* CCCCC(ads) → CCC(ads) + C2(ads) on Si-terminated t-WSi2(112): rev-vdW-DF2 (remark: not checked against measurements; the surface itself rearranges) reaction energy (each species adsorbed separately) 0.90 eV
* the reaction cyclo[CCCH2CHCHCCHCH]* → cyclo[CCCH2CHCCCHCH]* + H* on Al/Ir-terminated IrAl(110): optB88-vdW//rev-vdW-DF2 (remark: not checked against measurements) reaction energy (each species adsorbed separately) -0.20 eV
* reaction Mo(N(CH3)2)2(NH2)* → Mo(N(CH3)2)(NH2)* + N(CH3)2* on Mo/N-terminated β-Mo2N(001): RPBE//rev-vdW-DF2 (remark: this method puts whole depositions too far uphill) reaction energy (each species adsorbed separately) 0.24 eV
* methylated silica glass (SiCOH) with three Si atoms per methyl group (simulation cell Si30C10O55H30), reaction Si-CH3 + HCl → Si-Cl + CH4 of one molecule with one Si-CH3 bond, at one 1.83 Å bond picked as typical, with the attacked Si bonded to 3 O and 1 C, and the leaving C to 3 H and 1 Si at angles of 110°, 110° and 112° to the bond: rev-vdW-DF2 on r²SCAN+rVV10 geometries (remark: the same calculation in r2SCAN+rVV10 missed its lab check on reaction energies; the glass is a bond-switching model) reaction energy (from the free gas and the empty glass, with the by-product removed to the gas, negative if favourable) -0.90 eV
* Ru(0001) with a (2×2) overlayer of 0.25 ML O in hcp hollow sites, reaction aniline → NHPh* + H* (by N-H scission, with the H going to the surface's O), 1.01 nm² cell: RPBE//r²SCAN+rVV10 (remark: not checked against measurements) reaction energy (from the separated reactants to the adsorbed products) 0.63 eV
* dissociation of adsorbed AlCl2 into adsorbed AlCl and Cl on the Al/Co-terminated CoAl(110) surface: optB88-vdW//rev-vdW-DF2 (remark: this method puts whole depositions too far uphill) reaction energy (each species adsorbed separately) -0.27 eV
* TiN(111), with a full layer of O in the places of the next N, and H on one O in three, reaction O-H* + RuO4 → O* and (RuO4·H)*, 0.93 nm² cell: rev-vdW-DF2//r²SCAN+rVV10 (remark: not checked against measurements) reaction energy (from the separated reactants to the adsorbed products) -3.67 eV
* AlN(0001) with 0.75 ML NH2 + 0.25 ML NH3 on the surface Al atoms, reaction N-H* + MoOF4 → N-MoOF3* + HF, 1.00 nm² cell: r²SCAN+rVV10 (remark: not checked against measurements; other bonds change too; the polar slab has an unscreened field) reaction energy (from the separated reactants to the adsorbed products) -1.39 eV, reaction energy (from the separated reactants to the separated products) -0.65 eV, desorption energy of the gaseous product 0.74 eV
* amorphous HfO2 film surface with an areal OH density of 6.7/nm², reaction O-[C5H13O2Si]* + Hf(OtBu)4 → O-Hf(OtBu)3* + [C5H13O2Si]OtBu* (Hf(OtBu)4 = tetrakis(tert-butoxo)hafnium) at a full inhibitor layer of trimethoxy(propyl)silane (bound by Si(nPr)(OMe)3 + H* → SiC5H13O2* + CH4O; 2.5 per nm²), 1.19 nm² cell: optB88-vdW//r²SCAN+rVV10 (remark: not checked against measurements; one patch of a glass that a learned potential made; other bonds change too) reaction energy (from the separated reactants to the adsorbed products) 0.90 eV
* cyclo[C(CH2CH3)(SiI3)CHCHCHCH](ads) → cyclo[C(CH2CH3)(SiI2)CHCHCHCH](ads) + I(ads) over Si-terminated CoSi2 (111): optB88-vdW//rev-vdW-DF2 (remark: not checked against measurements) reaction energy (each species adsorbed separately) -1.15 eV
* conversion of adsorbed CNH2 to adsorbed NH2 plus an adsorbed C atom on the (131) surface of C54-type TiSi2 (Si/Ti-terminated, a < b < c): optB88-vdW//rev-vdW-DF2 (remark: not checked against measurements; the surface itself rearranges) reaction energy (each species adsorbed separately) -0.30 eV
* reaction H2O* + O* → 2 OH* on Si-terminated MnP-type RhSi(011) (axes b < a < c): RPBE//rev-vdW-DF2 (remark: not checked against measurements) reaction energy (each species adsorbed separately) -2.07 eV